formula, symmetry, system, theory, remark, result
tetragonal BaAl2, "P4/nmm, #129", -, PBE, doubtful: it includes the strain energy of another functional's geometry, formation energy from the elements -0.26 eV per atom
orthorhombic ordered Sn0.5Ge0.5O2, "Cmmm, #65", biaxially strained by +1.5% in the (010) plane, PBE, -, total energy per atom referenced to zero strain 7.962 meV/atom; avg. in-plane stress (+ = tension) 7.797 GPa